Computed values

Q: What does PBEsol give for B6PBi3Sb2 (space group P3m1) (+2.4% uniaxial strain along [1-100])?
A: The energy relative to the unstrained cell is 5.486 meV/atom and the uniaxial stress, positive in tension is 4.157 GPa.

Q: What does GFN1-xTB (tight binding) give for B6NAs5 (space group Pmm2)?
A: The lowest optical phonon at the zone centre (negative if imaginary) is -247.5 cm⁻¹.

Task: estimate the LDA result for Mg2Si3 (space group Pnnm).
Answer: calculated band gap 0.00 eV

Task: estimate the r²SCAN result for Sc2Pt2Al (space group Immm) (on the lattice of Sc2Co2Al).
Answer: density of states within about 0.2 eV of the Fermi level 0.671 states/eV per atom, shear modulus (Hill average) 58.16 GPa, Young's modulus (Hill average) 162.1 GPa, Poisson's ratio (Hill average) 0.393, longitudinal speed of sound in a polycrystal 5.543 km/s and transverse speed of sound in a polycrystal 2.326 km/s

Q: What does HSE06 give for Ga2IrHf5 (space group I4/mmm)?
A: The formation energy is -0.38 eV per atom.

Q: What does MACE-MPA-0 (machine-learned potential) give for K2RuI6 (space group Fm-3m)?
A: The bulk modulus is 9 GPa.

Q: What does HSE06 give for ZnAl4Sb4S (space group R3m) (on the lattice of ZnAl4As4S)?
A: The calculated smallest direct gap is 0.815 eV and the hole mass (harmonic mean over directions) is 0.274 m_e.

Task: estimate the PBEsol result for Al2Ga4P3As3 (space group Pm) (+2.4% uniaxial strain along [100]).
Answer: hole mass (harmonic mean over directions) 0.167 m_e, energy relative to the unstrained cell 4.524 meV/atom and uniaxial stress, positive in tension 2.874 GPa

Q: What does r²SCAN give for Pb3Se4 (space group Pbam)?
A: The formation energy is -0.43 eV per atom.

Task: estimate the HSE06 result for GaSc3In2N6 (space group Pm) (remark: doubtful: it includes the strain energy of another functional's geometry).
Answer: formation energy -0.96 eV per atom

Q: What does HSE06 give for GeHfO3 (space group Pm-3m) (at 12 GPa)?
A: The volume is 12.8 Å³ per atom.

Q: What does r²SCAN give for SnZn2Co2Ge (space group Amm2)?
A: The density of states within about 0.2 eV of the Fermi level is 0.602 states/eV per atom.

Task: estimate the PBEsol result for CoRuSi (space group P4/nmm) (+1.5% biaxial strain in the (001) plane).
Answer: volume 12.1 Å³ per atom

Task: estimate the r²SCAN result for Pb6ZnSTe6 (space group R3m).
Answer: density 7.728 g/cm³, mean distance to the nearest neighbour 3.062 Å, lattice constant a 4.467 Å, lattice constant c 78.56 Å and mean distance from the Zn site to its 6 nearest neighbours 3.014 Å

Q: What does PBE0+SOC give for Li2SiWO6 (space group R3) (remark: without LO-TO splitting)?
A: The highest zone-center phonon is 872 cm⁻¹.

Task: estimate the PBEsol result for PtNiHf6 (space group Pm-3).
Answer: volume 18.6 Å³ per atom

Task: estimate the LDA result for Ir2TiSc (space group P4/mmm).
Answer: calculated band gap 0.00 eV

Task: estimate the WC result for Y3SiC (space group Pm-3m).
Answer: density of states within about 0.2 eV of the Fermi level 0.429 states/eV per atom

Task: estimate the LDA result for HgSn2PbTe4 (space group Imma) (Imma order with 62% unlike pairs).
Answer: density of states within about 0.4 eV of the Fermi level 0.312 states/eV per atom

Task: estimate the CAM-B3LYP+SOC result for CdHg3Zn4Se8 (space group P3m1).
Answer: calculated band gap 2.87 eV

Q: What does r²SCAN give for ZnIr2Sc4 (space group R-3m)?
A: The lattice constant a is 4.586 Å, the lattice constant c is 21.98 Å, the density is 7.834 g/cm³, the mean distance to the nearest neighbour is 2.742 Å, the shortest distance from Sc to its first shell of neighbours is 2.716 Å and the longest distance from Sc to its first shell of neighbours is 3.375 Å.

Task: estimate the r²SCAN result for ordered Rb0.8Cs0.2H (space group R-3m).
Answer: lattice constant a 4.293 Å, lattice constant c 52.78 Å, density 2.838 g/cm³ and mean distance to the nearest neighbour 3.026 Å

Task: estimate the BEEF-vdW result for AuY4AsSe2 (space group P-1).
Answer: calculated band gap 0.00 eV

Q: What does r²SCAN give for Lu6As3Sb2Bi (space group C2/m)?
A: The density is 9.297 g/cm³, the mean distance to the nearest neighbour is 2.904 Å, the lattice constant a is 18.25 Å, the lattice constant b is 4.155 Å, the lattice constant c is 8.384 Å and the β of the conventional cell is 103.9 °.

Q: What does HISS give for VTiS4 (space group P-3m1)?
A: The largest spin moment on one atom is 1.070 μB.

Task: estimate the r²SCAN result for Al3InP3Sb (space group Pmm2) (-1% uniaxial strain along [001]).
Answer: longest distance from Al to its first shell of neighbours 2.609 Å and mean transverse strain 0.336 %

Q: What does HSE06 give for AlAu (space group P21/m) (+1% uniaxial strain along [001])?
A: The volume is 17.1 Å³ per atom.

Q: What does r²SCAN give for LaYO2Te (space group I4mm) (-1.6% biaxial strain in the (001) plane)?
A: The electron effective mass is 4.03 electron masses.

Task: estimate the r²SCAN result for Cs4Au2PBi (space group Amm2).
Answer: volume 40.1 Å³ per atom

Q: What does LDA give for AuCuTe (space group Cmcm) (remark: doubtful: it includes the strain energy of another functional's geometry)?
A: The formation energy is 0.18 eV per atom.

Q: What does optB88-vdW give for TiHfCN (space group P4/mmm) (remark: without LO-TO splitting)?
A: The highest zone-center phonon is 634 cm⁻¹.

Q: What does LDA give for C12H8Br2AgN4 (space group P-1) (remark: doubtful: a missing or small moment may come from starting with too little spin, or none)?
A: The density of states within about 0.4 eV of the Fermi level is 0.104 states/eV per atom.